Pt3Cu4 (R3), Ni_Cu (site 1 of 2), on 1 of 16 sublattice sites; PBEsol; near-Fermi-level density of states (DOS, window half-width ≈ 0.4 eV) 0.761 states/eV per atom
CoPtZn2 (Fm-3m), Ga substituting for Zn, 1 in 16; HISS (remark: doubtful); near-Fermi-level density of states (DOS, window half-width ≈ 0.4 eV) 0.259 states/eV per atom